Q: What does PBE give for orthorhombic AlCsS2 (space group Fddd, no. 70)?
A: The calculated least direct gap is 3.35 eV.